Simulation summary

| Formula | Symmetry | System | Functional | Remark | Surface energy [J/m2] |
|---|---|---|---|---|---|
| CuAgAs₂S₂(100) surface | Pmn2₁, orthorhombic | film thickness 7.8 Å | PBE+D3 | doubtful: it includes the strain energy of another functional's geometry | 0.59 |
| PbMgO₂(100) surface | P4/nmm, tetragonal | film thickness 6.0 Å | LAK | doubtful: it includes the strain energy of another functional's geometry | 0.86 |
| HfNi3 | P63/mmc | (0001) surface, 12.9 Å film | SevenNet-0 (machine-learned potential) | - | 1.71 |
| CsCl-type TiCo(110) surface | - | film thickness 6.3 Å | GGA-PBE | - | 1.87 |